{"compound": "elemental silicon (Si)", "system": "nearest-neighbor Liᵢ–Zn_Si pair, charge 0, spin 1/2, about C1 symmetry, nucleus: Si with 4 Si at 2.36 to 2.37 Å, 7.69 Å from the atom with the most spin", "method": "HSE06", "remark": "probably depends on the cell's size; the isotropic part lacks core polarization", "isotropic hyperfine constant a(²⁹Si) [MHz]": -7.54, "anisotropic part b of the silicon-29 hyperfine interaction (where A∥ = a + 2b) [MHz]": -3.49}
{"compound": "4H-carborundum", "system": "nearest-neighbor Fᵢ–S_C pair, 4H polytype, charge 0, spin 1/2, on the hexagonal site of C, about Cs symmetry, nucleus: Si with 3 C at 1.84 to 1.85 Å and 1 S at 2.16 Å, with the most spin", "method": "DD-PBE0 on HSE06 geometries", "remark": "probably depends on the cell's size; a mean over unlike nuclei or directions; the isotropic part lacks core polarization", "isotropic hyperfine constant a(²⁹Si) [MHz]": -36.7, "anisotropic part b of the silicon-29 hyperfine interaction (where A∥ = a + 2b) [MHz]": -19.6}
{"compound": "α-quartz silicon dioxide", "system": "nearest-neighbor Zr_Si–B_Si pair, charge 0, spin 1/2, about C1 symmetry, nucleus: Si with 4 O at 1.60 to 1.64 Å, 3.01 Å from the atom with the most spin", "method": "PBEsol on HSE06 geometries", "remark": "the isotropic part lacks core polarization", "isotropic hyperfine constant a(²⁹Si) [MHz]": 10.0, "anisotropic part b of the silicon-29 hyperfine interaction (where A∥ = a + 2b) [MHz]": -0.79}
{"compound": "Si2N2O", "space_group": "Cmc21", "system": "Al on Si's site next to B on Si's site, charge +1, spin 3/2, about C1 symmetry, nucleus: Si with 1 O at 1.61 Å and 3 N at 1.69 to 1.78 Å, 1.78 Å from the atom with the most spin", "method": "HSE06", "remark": "the isotropic part lacks core polarization", "isotropic hyperfine constant a(²⁹Si) [MHz]": 9.82, "anisotropic part b of the silicon-29 hyperfine interaction (where A∥ = a + 2b) [MHz]": -0.12}
{"compound": "β-trisilicon tetranitride", "system": "Nb_Si, charge 0, spin 1/2, about Cs symmetry, nucleus: Si with 4 N at 1.73 to 1.75 Å, 4.58 Å from the atom with the most spin", "method": "PBEsol on HSE06 geometries", "remark": "the isotropic part lacks core polarization", "isotropic hyperfine constant a(²⁹Si) [MHz]": -17.5, "anisotropic part b of the silicon-29 hyperfine interaction (where A∥ = a + 2b) [MHz]": -1.08}
{"compound": "hexagonal lanthanum(III) oxide", "system": "nearest-neighbor v_La–Si_La pair, charge -1, spin 1/2, about C1 symmetry, nucleus: Si with 4 O at 1.63 to 1.68 Å and 1 La at 3.25 Å, part of the defect, 3.85 Å from the atom with the most spin", "method": "HSE06", "remark": "this charge is never the stable one; the isotropic part lacks core polarization", "isotropic hyperfine constant a(²⁹Si) [MHz]": 0.23, "anisotropic part b of the silicon-29 hyperfine interaction (where A∥ = a + 2b) [MHz]": -0.24}